Task: estimate the r2SCAN+rVV10 result for Te2Se (P63mc).
Answer: density 6.05 g/cm³, energy above competing phases 54 meV/atom and cohesive energy 2.51 eV/atom

Q: What does r2SCAN meta-GGA give for Mo4HfSc (F-43m)?
A: The density is 9.35 g/cm³, the energy above competing phases is 11 meV/atom, the cohesive energy is 5.56 eV/atom and the states at Fermi level is 0.72 per eV per atom.